Calculated properties

Within r2SCAN, a Zn atom (neighbours O at 1.91, 1.98, 1.99 and 2.05 Å; H at 2.24 Å; nearest metal Zn at 2.70 Å; 2.24 Å from the defect) at interstitial H (charge 0; as H on metal; nearest metals Zn at 1.7 Å, Zn at 2.0 Å, Zn at 2.2 Å, Zn at 2.7 Å and Zn at 2.8 Å) in amorphous ternary oxide containing indium and zinc in a mole ratio of 1 to 3 (remark: a learned potential made the glass; the structure isn't a minimum in HSE06; this form is never the stable one in HSE06) is found to have an atomic s spin population ρ_s in the PAW sphere of -0.004 electrons, an atomic p spin population (PAW sphere) of -0.004 electrons and a d component of the site-projected spin magnetisation (PAW sphere) of 0.005 electrons.

A Zn atom (bonded to 5 O; to 4 O without the defect; 2.43 Å from the defect) at interstitial H (charge -1; as a hydroxyl; nearest metals Zn at 2.4 Å, Zn at 2.4 Å, Zn at 2.6 Å, In at 2.9 Å and In at 3.0 Å) in a-In–Ga–Zn–O with cation ratio In:Ga:Zn = 2:1:2 was studied in r2SCAN (remark: such values missed their lab check; a learned potential made the glass; it may ionize in a larger cell; metals trap two of the electrons, and in HSE06 such forms are almost never as stable as charge +1; includes a lasting rearrangement of the glass; the sign means little, as η is near 1), where its C_Q (e²qQ/h) of ⁶⁷Zn equals 17.6 MHz and its electric field gradient asymmetry parameter equals 0.92.

The reaction BH3(g) → BH2* + H* (dissociative adsorption; BH2 goes to the Sn atom and H to the Ge atom) at the two atoms of one dimer (bare Ge and bare Sn) on 2×1 reconstruction of the clean Ge(001) surface (2.56 nm² slab cell) was studied in RPBE//r2SCAN+rVV10 (remark: not checked against measurements; the adsorbed state is at another site), where its adsorption energy before reaction (negative if bound) equals -0.86 eV.

A Mo atom (bonded to 2 O and 2 Cl, and to 2 Cu of the surface) of intact adsorbed MoO2Cl2 on adsorbate-free Cu (111) facet (at a coverage of 1.14/nm²) was studied in PBEsol ΔSCF on r2SCAN+rVV10 geometries (remark: not checked against measurements; partly dissociated, with a bond stretched by over 18%; at best metastable, as a reacted form is lower; less sure for a transition metal in a compound), where its E_B(Mo 3d5/2) + Φ(adsorbate-free surface) − E_B(Mo 3d5/2, Mo bonded to 2 O and 2 Cl in MoO2Cl2 gas) equals -4.84 eV.

polar o-ZrO2 co-doped on the cation sublattice with In (6.25%) and Ta (6.25%) (0 GPa, one Zr28In2Ta2O64 quasirandom supercell, spatially uniform +P to −P switching, tetragonal pathway) was studied in r2SCAN+rVV10, where its mean displacement of the anion sublattice relative to the cation sublattice equals 0.572 angstrom and its effective anion charge averaged over the switching path equals -1.97 e.

Within HSE06 (relaxed in HSE06), N occupying the oxygen site in amorphous 1:4:1 In-Ga-Zn oxide (at the position of a host O atom formerly bound to Ga (1.83 Å), Ga (1.92 Å) and Ga (2.15 Å)) (remark: a learned potential made the glass; not checked against measurements, and a related check on crystals missed; one site in one model; includes a lasting rearrangement of the glass) is found to have an effective two-electron correlation energy (U_eff) of -0.42 eV.

Within HSE06, interstitial O next to interstitial O in alpha-quartz SiO2 [P3221] (charge +1, spin 1/2, about C2 symmetry, nucleus: O with 2 Si at 1.62 to 1.63 Å, 2.57 Å from the atom with the most spin, mean of 2 alike) is found to have a PAW-sphere p spin population of the atom of 0.010 electrons.

Within scalar-relativistic PBE0, the nickel–iodine neutral-atom pair in isolation (head-on impact, CM-frame energies, lowest electronic state obtained) (remark: not checked against measurements) is found to have an internuclear separation at closest approach for E = 1000 eV of 0.629 angstrom and an internuclear separation at closest approach for E = 3000 eV of 0.4529 angstrom.

Ba-doped monoclinic Hf0.5Zr0.5O2 (P21/c) with Ba on 6.25% of cation sites and charge-compensating vacancies on 3.12% of O sites (epitaxially strained to the (001) plane of the polar phase at -2% biaxial strain, in its own lowest-energy orientation, single Hf15Zr15Ba2O62 SQS) was studied in LDA (remark: not checked against measurements), where its mean strain-clamped static permittivity, electronic plus ionic equals 18.1, its static permittivity normal to the film at fixed strain, with its long axis along the film's normal and its twofold axis in the film's plane equals 16.0, its one third of the trace of the optical dielectric tensor equals 5.16, its ε_min^S (static, smallest principal value) equals 15.5, its middle principal static relative permittivity at fixed strain equals 19.1 and its largest principal static dielectric constant at fixed strain equals 19.7.

The reaction P-O + NH3 → P-NH2 + H-O of one molecule with one P-O bond in PSG with a cation fraction P/(P + Si) of 1/9 (model Si32P4O74) (attack on P in one PO4 unit, breaking a representative 1.55 Å bond to the O that bridges 1 P and 1 Si at 147°) was studied in transition-state theory on r2SCAN+rVV10 (remark: not checked against measurements; the glass is a bond-switching model; no tunnelling or back reaction), where its decadic logarithm of the kinetic prefactor in s⁻¹ with the zero-point vibrational term at 900 °C equals 11.5.

Within scalar-relativistic r2SCAN, an isolated pair of neutral Na and Ag atoms (lowest electronic state found, spin-unrestricted) is found to have a total spin squared ⟨S²⟩ at an interatomic distance of 1.1 Å of 0.70, a total spin squared ⟨S²⟩ at an interatomic distance of 1.2 Å of 0.33, a total spin squared ⟨S²⟩ at an interatomic distance of 1.3 Å of 0.00, a total spin squared ⟨S²⟩ at an interatomic distance of 1.4 Å of 0.00, a total spin squared ⟨S²⟩ at an interatomic distance of 1.5 Å of 0.00 and a total spin squared ⟨S²⟩ at an interatomic distance of 1.6 Å of 0.00.

Within r2SCAN+rVV10, one cobalt atom on an unsupported, defect-free monolayer of 1T-SnS2 (remark: this method missed its lab check) is found to have a depth of the deepest binding site below the free-atom energy (positive if bound) of 3.97 eV, an energy at the top of the pass-through barrier, relative to the atom far from the sheet of -1.79 eV, an energy at the most stable site relative to bulk Co of 0.92 eV and a transition-state energy for passing through the sheet, relative to bulk Co of 3.10 eV.

Niobium substituting for aluminum in sapphire (alumina) (q = +2) was studied in r2SCAN (remark: such values missed their lab check, which had only other elements), where its Al 2p XPS binding energy shift from the pristine host (initial-state approximation, one atom 2.8 Å away from the defect center) equals 1.05 eV, its Al 2p binding-energy shift from the defect-free crystal in the initial-state approximation (average of 3 atoms 2.9 Å from the defect center) equals 0.98 eV and its Al 2p binding-energy shift from the defect-free crystal in the initial-state approximation (average of 2 atoms 3.3 Å from the defect center) equals 0.81 eV.

The band of the Ge-Si stretch of SiH3 bonded to Ge (mixed with the motion of the slab's own bonds; one mode per cell) at the reacting site after the step SiH3Cl(g) → SiH3* + Cl* (at the two atoms of one dimer (bare Ge and bare Ge)) on otherwise H-passivated Si(001)-(2×1) surface (lateral cell size 2.4 nm²) was studied in rev-vdW-DF2 (remark: the product may have lower forms), where its ⟨d⟩ of the stretching bonds equals 2.395 angstrom.

nickel grain-boundary diffusion along the CSL Σ5 (210)[001] symmetric tilt boundary in face-centred cubic aluminum was studied in r2SCAN (remark: this method missed its lab check), where its energy penalty for substitutional occupancy by Ni relative to its most stable state there equals 0.39 eV, its energy difference between the substitutional Ni–vacancy pair on Al sites and the most stable state of Ni there equals 0.62 eV and its excess energy of interstitial or interstitialcy Ni over the most favorable Ni state there equals 0.00 eV.

an isolated slab with 3 metal-atom layers built from bulk ferroelectric Pca21 Hf0.5Zr0.5O2 in the (001) orientation (P along c, Hf and Zr ordered on alternate planes, F⁻ adsorption on the positive side and F-for-O substitution on the negative side, 1 of each per 26 Å²) was studied in one-shot HSE06 on r2SCAN+rVV10 orbitals and geometries (remark: not checked against measurements; the k-mesh can miss a band edge), where its surface ionization energy at the positive end of the polarization equals 6.82 eV, its IP (P⁻ surface) equals 8.16 eV, its electron affinity of the positive polar surface equals 2.05 eV, its χ (P⁻ surface) equals 3.38 eV and its calculated band-gap energy (counting any surface states) equals 4.78 eV.